Simulation summary

MgZrPdCu [F-43m], (110) surface, 6.8 Å film by mBEEF (remark: doubtful: it includes the strain energy of another functional's geometry) → surface energy σ 1.39 J m-2
Sr4IrAu [P4/mmm], (101) surface, 12.7 Å film by PET-OMat-S (machine-learned potential) → surface energy σ 0.31 J m-2
NbAu$_2$(001) slab [Cmcm], 9.6 Å thick layer by SOGGA (remark: doubtful: it includes the strain energy of another functional's geometry) → surface energy σ 1.39 J m-2
In$_4$PSb$_3$(11$\bar{2}$0) slab [R3m], 11.2 Å thick layer by PBEsol → surface energy σ 0.42 J m-2
La$_2$SnO$_5$(100) slab [Pbam], 9.8 Å thick layer by SevenNet-0 (machine-learned potential) → surface energy σ 0.66 J m-2
La4N2SSe2 [C2/m], (010) surface, 8.0 Å film by r2SCAN → surface energy σ 0.97 J m-2
RbCaCl3 [P4/mbm], (101) surface, 6.5 Å film by LDA (remark: doubtful: it includes the strain energy of another functional's geometry) → surface energy σ 0.35 J m-2
MnNi$_3$(0001) slab [R$\bar{3}$m], 16.2 Å thick layer by PET-OMat-S (machine-learned potential) → surface energy σ 2.01 J m-2
Na6CdGe2 [C2/m], (010) surface, 5.2 Å film by r2SCAN → surface energy σ 0.34 J m-2
HfPdNiAl(11$\bar{2}$0) slab [P6$_3$mc], 10.4 Å thick layer by r2SCAN → surface energy σ 2.07 J m-2
SrRuAgP(100) slab [P4/nmm], 6.0 Å thick layer by PBEsol → surface energy σ 1.25 J m-2
ScZrSe(101) slab [P4/nmm], 10.4 Å thick layer by r2SCAN → surface energy σ 1.62 J m-2
FeB4 [Pnnm], (010) surface, 10.5 Å film by LDA (remark: doubtful: it includes the strain energy of another functional's geometry) → surface energy σ 4.12 J m-2
Hf$_2$O(010) slab [Pnnm], 8.5 Å thick layer by TM (remark: doubtful: it includes the strain energy of another functional's geometry) → surface energy σ 3.00 J m-2
RbInPo [Cmcm], (001) surface, 8.3 Å film by PET-MAD-S 1.6 (machine-learned potential) → surface energy σ 0.35 J m-2
Zr$_5$Rh$_4$Cu(110) slab [P4/mmm], 9.3 Å thick layer by r2SCAN → surface energy σ 1.54 J m-2